At the r2SCAN+rVV10 with HSE06 band edges level, Pm-3m Ca3SnO(100) on P63mc AlN(10-10) shows a ΔE<sub>v</sub> (Ca<sub>3</sub>SnO relative to AlN) of 3.94 eV and a ΔE<sub>c</sub> (Ca<sub>3</sub>SnO relative to AlN) of -1.46 eV. According to r2SCAN+rVV10 with HSE06 band edges, the CsF(100)/BaSe<sub>3</sub>(100) heterointerface has a ΔE<sub>v</sub> (CsF relative to BaSe<sub>3</sub>) of -1.15 eV and a ΔE<sub>c</sub> (CsF relative to BaSe<sub>3</sub>) of 4.33 eV. At the r2SCAN+rVV10 with HSE06 band edges level, the Cs<sub>2</sub>TeBr<sub>6</sub>(111)/PbSe(111) heterointerface shows a ΔE<sub>v</sub> (Cs<sub>2</sub>TeBr<sub>6</sub> relative to PbSe) of -2.09 eV and a ΔE<sub>c</sub> (Cs<sub>2</sub>TeBr<sub>6</sub> relative to PbSe) of 0.0339 eV. At the r2SCAN+rVV10 with HSE06 band edges level, I4/mmm Ba4Sb2O(001) on R-3m RbSmSe2(0001) (remark: 4f levels left out) shows a ΔE<sub>v</sub> (Ba<sub>4</sub>Sb<sub>2</sub>O relative to RbSmSe<sub>2</sub>) of -0.439 eV and a ΔE<sub>c</sub> (Ba<sub>4</sub>Sb<sub>2</sub>O relative to RbSmSe<sub>2</sub>) of -1.99 eV. According to r2SCAN+rVV10 with HSE06 band edges, the K<sub>3</sub>OI(110)/CuInSe<sub>2</sub>(101) heterointerface has a ΔE<sub>v</sub> (K<sub>3</sub>OI relative to CuInSe<sub>2</sub>) of 0.529 eV and a ΔE<sub>c</sub> (K<sub>3</sub>OI relative to CuInSe<sub>2</sub>) of 2.14 eV. According to r2SCAN+rVV10 with HSE06 band edges, the hexagonal BN(0001)/hexagonal Si<sub>3</sub>N<sub>4</sub>(0001) heterointerface, coincidence cell 2 has a ΔE<sub>v</sub> (BN relative to Si<sub>3</sub>N<sub>4</sub>) of 0.189 eV and a ΔE<sub>c</sub> (BN relative to Si<sub>3</sub>N<sub>4</sub>) of -0.0847 eV. At the r2SCAN+rVV10 with HSE06 band edges level, the orthorhombic BaTiO<sub>3</sub>(100)/CaIn<sub>2</sub>P<sub>2</sub>(0001) heterointerface, coincidence cell 2 shows a ΔE<sub>v</sub> (BaTiO<sub>3</sub> relative to CaIn<sub>2</sub>P<sub>2</sub>) of -3.35 eV and a ΔE<sub>c</sub> (BaTiO<sub>3</sub> relative to CaIn<sub>2</sub>P<sub>2</sub>) of -0.979 eV. At the r2SCAN+rVV10 with HSE06 band edges level, C2/m As2Te3(100) on R-3m RbErS2(0001) (remark: 4f levels left out) shows a ΔE<sub>v</sub> (As<sub>2</sub>Te<sub>3</sub> relative to RbErS<sub>2</sub>) of -0.455 eV and a ΔE<sub>c</sub> (As<sub>2</sub>Te<sub>3</sub> relative to RbErS<sub>2</sub>) of -2.95 eV. At the r2SCAN+rVV10 with HSE06 band edges level, the RbI(100)/GaAs(100) heterointerface, coincidence cell 2 shows a ΔE<sub>v</sub> (RbI relative to GaAs) of -1.91 eV and a ΔE<sub>c</sub> (RbI relative to GaAs) of 1.39 eV. According to r2SCAN+rVV10 with HSE06 band edges, the SrTiN<sub>2</sub>(001)/InVO<sub>4</sub>(011) heterointerface has a ΔE<sub>v</sub> (SrTiN<sub>2</sub> relative to InVO<sub>4</sub>) of 2.22 eV and a ΔE<sub>c</sub> (SrTiN<sub>2</sub> relative to InVO<sub>4</sub>) of -0.509 eV. According to r2SCAN+rVV10 with HSE06 band edges, Ia-3 Sc2O3(100) on I41/a HfGeO4(001) has a ΔE<sub>v</sub> (Sc<sub>2</sub>O<sub>3</sub> relative to HfGeO<sub>4</sub>) of 0.456 eV and a ΔE<sub>c</sub> (Sc<sub>2</sub>O<sub>3</sub> relative to HfGeO<sub>4</sub>) of -0.102 eV. According to r2SCAN+rVV10 with HSE06 band edges, the NaO(0001)/HfS<sub>2</sub>(0001) heterointerface has a ΔE<sub>v</sub> (NaO relative to HfS<sub>2</sub>) of 0.635 eV and a ΔE<sub>c</sub> (NaO relative to HfS<sub>2</sub>) of 2.77 eV. According to r2SCAN+rVV10 with HSE06 band edges, the Li<sub>2</sub>O(111)/BaCu<sub>2</sub>O<sub>2</sub>(100) heterointerface has a ΔE<sub>v</sub> (Li<sub>2</sub>O relative to BaCu<sub>2</sub>O<sub>2</sub>) of -1.38 eV and a ΔE<sub>c</sub> (Li<sub>2</sub>O relative to BaCu<sub>2</sub>O<sub>2</sub>) of 2.70 eV. At the r2SCAN+rVV10 with HSE06 band edges level, the Ag<sub>2</sub>ZnSnS<sub>4</sub>(001)/Cu<sub>2</sub>ZnGeSe<sub>4</sub>(001) heterointerface shows a ΔE<sub>v</sub> (Ag<sub>2</sub>ZnSnS<sub>4</sub> relative to Cu<sub>2</sub>ZnGeSe<sub>4</sub>) of -0.711 eV and a ΔE<sub>c</sub> (Ag<sub>2</sub>ZnSnS<sub>4</sub> relative to Cu<sub>2</sub>ZnGeSe<sub>4</sub>) of -0.182 eV. According to r2SCAN+rVV10 with HSE06 band edges, the BaGeF<sub>6</sub>(01-12)/Se(10-10) heterointerface has a ΔE<sub>v</sub> (BaGeF<sub>6</sub> relative to Se) of -5.00 eV and a ΔE<sub>c</sub> (BaGeF<sub>6</sub> relative to Se) of 1.98 eV. According to r2SCAN+rVV10 with HSE06 band edges, P21/m HfSe3(001) on I-42d ZnSiAs2(100) has a ΔE<sub>v</sub> (HfSe<sub>3</sub> relative to ZnSiAs<sub>2</sub>) of -0.448 eV and a ΔE<sub>c</sub> (HfSe<sub>3</sub> relative to ZnSiAs<sub>2</sub>) of -1.32 eV. At the r2SCAN+rVV10 with HSE06 band edges level, the Cu<sub>2</sub>ZnGeSe<sub>4</sub>(101)/ThO<sub>2</sub>(110) heterointerface shows a ΔE<sub>v</sub> (Cu<sub>2</sub>ZnGeSe<sub>4</sub> relative to ThO<sub>2</sub>) of 2.19 eV and a ΔE<sub>c</sub> (Cu<sub>2</sub>ZnGeSe<sub>4</sub> relative to ThO<sub>2</sub>) of -3.05 eV. At the r2SCAN+rVV10 with HSE06 band edges level, the KNbO<sub>3</sub>(010)/In<sub>6</sub>S<sub>7</sub>(100) heterointerface shows a ΔE<sub>v</sub> (KNbO<sub>3</sub> relative to In<sub>6</sub>S<sub>7</sub>) of -2.80 eV and a ΔE<sub>c</sub> (KNbO<sub>3</sub> relative to In<sub>6</sub>S<sub>7</sub>) of -0.211 eV. According to r2SCAN+rVV10 with HSE06 band edges, the ZnSe(110)/Bi<sub>2</sub>SiO<sub>5</sub>(100) heterointerface, coincidence cell 2 has a ΔE<sub>v</sub> (ZnSe relative to Bi<sub>2</sub>SiO<sub>5</sub>) of 1.75 eV and a ΔE<sub>c</sub> (ZnSe relative to Bi<sub>2</sub>SiO<sub>5</sub>) of 0.349 eV. According to r2SCAN+rVV10 with HSE06 band edges, F-43m GaAs(110) on R-3m LaCuO2(01-12), fit 2 has a ΔE<sub>v</sub> (GaAs relative to LaCuO<sub>2</sub>) of 1.21 eV and a ΔE<sub>c</sub> (GaAs relative to LaCuO<sub>2</sub>) of -1.30 eV. According to r2SCAN+rVV10 with HSE06 band edges, the Cu<sub>2</sub>HgSiTe<sub>4</sub>(110)/SrF<sub>2</sub>(111) heterointerface has a ΔE<sub>v</sub> (Cu<sub>2</sub>HgSiTe<sub>4</sub> relative to SrF<sub>2</sub>) of 5.09 eV and a ΔE<sub>c</sub> (Cu<sub>2</sub>HgSiTe<sub>4</sub> relative to SrF<sub>2</sub>) of -3.29 eV. According to r2SCAN+rVV10 with HSE06 band edges, I-42m Cu2HgGeS4(001) on P-31m SrSb2O6(10-12) has a ΔE<sub>v</sub> (Cu<sub>2</sub>HgGeS<sub>4</sub> relative to SrSb<sub>2</sub>O<sub>6</sub>) of 3.03 eV and a ΔE<sub>c</sub> (Cu<sub>2</sub>HgGeS<sub>4</sub> relative to SrSb<sub>2</sub>O<sub>6</sub>) of -0.746 eV. According to r2SCAN+rVV10 with HSE06 band edges, the La<sub>2</sub>SiO<sub>5</sub>(010)/ScPtSb(110) heterointerface has a ΔE<sub>v</sub> (La<sub>2</sub>SiO<sub>5</sub> relative to ScPtSb) of -4.51 eV and a ΔE<sub>c</sub> (La<sub>2</sub>SiO<sub>5</sub> relative to ScPtSb) of 0.954 eV. At the r2SCAN+rVV10 with HSE06 band edges level, the Na<sub>2</sub>O(110)/BeTe(110) heterointerface shows a ΔE<sub>v</sub> (Na<sub>2</sub>O relative to BeTe) of -2.86 eV and a ΔE<sub>c</sub> (Na<sub>2</sub>O relative to BeTe) of -1.65 eV. According to r2SCAN+rVV10 with HSE06 band edges, the TlInSe<sub>2</sub>(110)/Bi<sub>2</sub>O<sub>2</sub>Se(112) heterointerface has a ΔE<sub>v</sub> (TlInSe<sub>2</sub> relative to Bi<sub>2</sub>O<sub>2</sub>Se) of 0.877 eV and a ΔE<sub>c</sub> (TlInSe<sub>2</sub> relative to Bi<sub>2</sub>O<sub>2</sub>Se) of 0.877 eV. According to r2SCAN+rVV10 with HSE06 band edges, the rhombohedral InSe(0001)/cubic CdS(111)B heterointerface, coincidence cell 2 has a ΔE<sub>v</sub> (InSe relative to CdS) of -0.0144 eV and a ΔE<sub>c</sub> (InSe relative to CdS) of -1.00 eV. According to r2SCAN+rVV10 with HSE06 band edges, the cubic ZrO<sub>2</sub>(110)/Cs<sub>2</sub>SnCl<sub>6</sub>(110) heterointerface, coincidence cell 2 has a ΔE<sub>v</sub> (ZrO<sub>2</sub> relative to Cs<sub>2</sub>SnCl<sub>6</sub>) of 1.22 eV and a ΔE<sub>c</sub> (ZrO<sub>2</sub> relative to Cs<sub>2</sub>SnCl<sub>6</sub>) of 2.29 eV. According to r2SCAN+rVV10 with HSE06 band edges, the InN(0001)A/Cs<sub>2</sub>O(0001) heterointerface has a ΔE<sub>v</sub> (InN relative to Cs<sub>2</sub>O) of -1.05 eV and a ΔE<sub>c</sub> (InN relative to Cs<sub>2</sub>O) of -2.63 eV. According to r2SCAN+rVV10 with HSE06 band edges, the MgCN<sub>2</sub>(01-12)/hexagonal GaN(10-10) heterointerface has a ΔE<sub>v</sub> (MgCN<sub>2</sub> relative to GaN) of -0.608 eV and a ΔE<sub>c</sub> (MgCN<sub>2</sub> relative to GaN) of 1.22 eV. According to r2SCAN+rVV10 with HSE06 band edges, F-43m AlP(110) on Pmc21 AlInN2(100) [wurtzite (11-20)] has a ΔE<sub>v</sub> (AlP relative to AlInN<sub>2</sub>) of 0.965 eV and a ΔE<sub>c</sub> (AlP relative to AlInN<sub>2</sub>) of 0.715 eV. At the r2SCAN+rVV10 with HSE06 band edges level, the ScAlN<sub>2</sub>(010) [wurtzite (10-10)]/cubic CdS(110) heterointerface shows a ΔE<sub>v</sub> (ScAlN<sub>2</sub> relative to CdS) of 0.260 eV and a ΔE<sub>c</sub> (ScAlN<sub>2</sub> relative to CdS) of 2.36 eV. According to r2SCAN+rVV10 with HSE06 band edges, the ZnGeO<sub>3</sub>(0001)/tetragonal HfO<sub>2</sub>(001) heterointerface has a ΔE<sub>v</sub> (ZnGeO<sub>3</sub> relative to HfO<sub>2</sub>) of 1.27 eV and a ΔE<sub>c</sub> (ZnGeO<sub>3</sub> relative to HfO<sub>2</sub>) of -0.569 eV.